Simulation summary

crystal  case  method  remark  energy change on reaction, starting from the free gas and the gas-free glass (negative when favoured) [eV]
borosilicate glass with a 4:15 molar ratio of boron to silicon (model composition Si30B8O72)  reaction B-O + H2 → B-H + H-O of one molecule with one B-O bond, mean over 3 typical bonds  r2SCAN on r2SCAN+rVV10 geometries  the same calculation in r2SCAN+rVV10 missed its lab check on reaction energies; the glass is a bond-switching model; at some sites the attacked bond doesn't fully break  1.05